DFT results

Crystal, Space group, Theory, Remark, Highest magnetic moment on any atom [Bohr magnetons], μ_0M_s [T], Absolute DOS spin polarization at EF [%], "Lowest energy among non-FM spin configurations, referenced to FM [meV per magnetic atom]"
Li4Ni3Zn3, "P4/mmm, No. 123", r2SCAN meta-GGA, the magnetic order is undecided, 0.30, 0.02, 7, 0.1